## α-cristobalite SiO2(101) surface with 2.4 trimethylsiloxy and 2.4 OH groups per nm², band of the symmetric C-H stretch of CH3 bonded to Si (the lower in wavenumber of 2 such; one mode per cell) at the reacting site after the step O-H* + HfCl4 → O-HfCl3* + HCl, cell area 1.6 nm²
DFT-PBEsol results
remark: one of several forms of this termination; the product may have lower forms
⟨d⟩ of the stretching bonds: 1.112 Å